Bi in Si(001) (strain +1.5%, Δμ_I = −0.42 eV) was studied in LDA, where its surface energy σ equals 0.580 J/m², its potential at the clearing threshold equals -1.22 eV, its average surface stress equals -0.0871 N/m, its margin to a phase boundary equals 0.76 eV and its segregation energy (E<sub>segr</sub>) equals -1.64 eV.